First-principles data

aqueous conversion of [Au(C10H13N2O8)(OH)]⁻ (distorted square pyramidal, singlet, ligand bound by 2 amine N and 2 carboxyl O, protonated at carboxyl O) to [Au(C10H12N2O8)]⁻ (square planar, singlet, ligand bound by 2 amine N and 2 carboxyl O), balanced by liquid water; ligand, in any protonation state: ethylenediaminetetraacetate
functional: LC-ωPBE-D3(BJ)/SMD//B3LYP-D4 with no outer waters
remark: not checked against measurements
standard Gibbs energy change at 25 °C: -10.8 kJ/mol

aqueous conversion of [Co(C6H6NO6)(H2O)2]⁻ (distorted octahedral, quartet, ligand bound by 1 amine N and 3 carboxyl O) to [Co(C6H6NO6)(H2O)]⁻ (trigonal bipyramidal, quartet, ligand bound by 1 amine N and 3 carboxyl O), balanced by liquid water; ligand, in any protonation state: nitrilotriacetate
functional: ωB97M-V/SMD//B3LYP-D4 with no outer waters
remark: not checked against measurements
standard Gibbs energy change at 25 °C: -4.6 kJ/mol